When a w-Al0.67Sc0.33N(0001) capacitor (Pt(111) electrodes, shorted, V = 0) (8 cation planes thick, ordered alloy with zigzag chains of the rarer cation, fcc Pt strained to fit the film, abrupt single-domain model, with Ga in place of all the outermost cations at its top interface, polarized away from the top interface, at the interface that the polarization points away from) is calculated with r²SCAN+rVV10 (remark: not checked against measurements), the areal density of contacts from the film's N to the electrode's Pt is 10.9 per nm², the shortest length of contacts from the film's N to the electrode's Pt is 2.10 Å, the mean length of contacts from the film's N to the electrode's Pt is 2.14 Å, the areal density of contacts from the film's Ga to the electrode's Pt is 14.5 per nm², the shortest length of contacts from the film's Ga to the electrode's Pt is 2.66 Å and the mean length of contacts from the film's Ga to the electrode's Pt is 2.96 Å.